formula  case  method  remark  result
otherwise H-terminated Si(110)  reaction SiH2Cl2(g) → SiH2Cl* + Cl* (dissociative adsorption) at two top atoms that surface each other across a trough (bare Si and bare Si), periodic surface cell, 1.25 nm²  RPBE//r2SCAN+rVV10  not checked against measurements  E<sub>ads</sub> before reaction (negative = bound) 0.16 eV; energy change on going from the separated reactants to the product -1.53 eV
hydroxylated (101) face of α-cristobalite (SiO<sub>2</sub>) bearing 4.9 Q³ silanols per nm²  etch step (*O)3Si(CH3) + HCl(g) → (*O)3SiCl + CH4(g) (HCl replacing CH3), supercell cross-section 1.63 nm²  HSE06-D3(BJ)//r2SCAN+rVV10  not checked against measurements  adsorption energy E<sub>ads</sub> before reaction (negative = exothermic) -0.40 eV; overall reaction energy (isolated reactants to isolated products) -0.85 eV; reaction energy ΔE at the most favourable site found (isolated reactants to isolated products) -0.94 eV; energy of the adsorbed products relative to the separated reactants -1.00 eV; desorption energy of the gas-phase product 0.15 eV